HSE06 on r2SCAN geometries run on amorphous indium gallium zinc oxide with an atomic ratio of In:Ga:Zn = 2:1:1, O atom (bonded to 1 In, 1 Ga and 1 Zn; 3.90 Å from the defect) at an O vacancy (charge 0; the missing O was bonded to 2 In and 2 Zn; nearest metals Zn at 1.6 Å, Zn at 1.9 Å, In at 2.1 Å, In at 2.5 Å and Ga at 3.4 Å) (remark: such values missed their lab check; a learned potential made the glass; the sign means little, as η is near 1) finished: ¹⁷O quadrupole coupling C_Q (eQV_zz/h) = 4.46 MHz
r2SCAN run on reduced-density amorphous InGaZnO4 (ρ = 5.24 g cm⁻³), O atom (bonded to 1 In, 1 Ga and 1 Zn; 3.48 Å from the defect) at an O vacancy (charge 0; the missing O was bonded to 2 Ga and 2 Zn; nearest metals Ga at 1.5 Å, Ga at 1.6 Å, Zn at 2.5 Å, Zn at 3.3 Å and Zn at 3.6 Å) (remark: such values missed their lab check; a learned potential made the glass) finished: ¹⁷O quadrupole coupling C_Q (eQV_zz/h) = 4.89 MHz, EFG asymmetry parameter η = 0.25
r2SCAN run on amorphous indium gallium zinc oxide with an atomic ratio of In:Ga:Zn = 4:1:1, O atom (bonded to 2 In and 1 Ga; 3.70 Å from the defect) at interstitial H (charge +1; as a hydroxyl; nearest metals In at 2.5 Å, In at 2.6 Å, In at 2.8 Å, Ga at 3.1 Å and In at 3.1 Å) (remark: such values missed their lab check; a learned potential made the glass) finished: ¹⁷O quadrupole coupling C_Q (eQV_zz/h) = 5.28 MHz, EFG asymmetry parameter η = 0.23
r2SCAN run on amorphous indium gallium zinc oxide with an atomic ratio of In:Ga:Zn = 1:3:2, O atom (bonded to 1 In, 1 Ga and 1 Zn; 2.86 Å from the defect) at an O vacancy (charge 0; the missing O was bonded to 3 Ga; nearest metals Ga at 1.4 Å, Ga at 1.6 Å, Ga at 3.3 Å, Zn at 3.3 Å and Zn at 3.3 Å) (remark: such values missed their lab check; a learned potential made the glass) finished: ¹⁷O quadrupole coupling C_Q (eQV_zz/h) = 3.93 MHz, EFG asymmetry parameter η = 0.72
LAK on r2SCAN geometries run on amorphous oxide of In and Ga in the atomic ratio 3:1, O atom (bonded to 3 In and 1 Ga at 1.87 to 2.56 Å), quenched structure 2, no defects (remark: such values missed their lab check; a learned potential made the glass) finished: ¹⁷O quadrupole coupling C_Q (eQV_zz/h) = 2.98 MHz
HSE06 on r2SCAN geometries run on amorphous indium gallium zinc oxide with an atomic ratio of In:Ga:Zn = 1:2:1, O atom (bonded to 2 Ga and 1 Zn; to 1 In, 2 Ga and 1 Zn without the defect; 3.70 Å from the defect) at an O vacancy holding one H (charge -1; as H on metal; the missing O was bonded to 1 In, 1 Ga and 1 Zn; nearest metals In at 2.0 Å, Zn at 2.1 Å, Ga at 2.6 Å, Ga at 3.2 Å and Zn at 3.5 Å) (remark: such values missed their lab check; a learned potential made the glass; metals trap two of the electrons, and in HSE06 such forms are almost never as stable as charge +1; includes a lasting rearrangement of the glass) finished: ¹⁷O quadrupole coupling C_Q (eQV_zz/h) = 4.57 MHz
HSE06 on r2SCAN geometries run on amorphous indium gallium zinc oxide with an atomic ratio of In:Ga:Zn = 2:2:1, O atom (bonded to 1 In, 1 Ga and 1 Zn; 2.09 Å from the defect) at interstitial H (charge -1; as a hydroxyl; nearest metals Ga at 2.7 Å, Zn at 2.7 Å, In at 2.9 Å, In at 2.9 Å and In at 3.1 Å) (remark: such values missed their lab check; a learned potential made the glass; metals trap two of the electrons, and in HSE06 such forms are almost never as stable as charge +1) finished: ¹⁷O quadrupole coupling C_Q (eQV_zz/h) = 5.04 MHz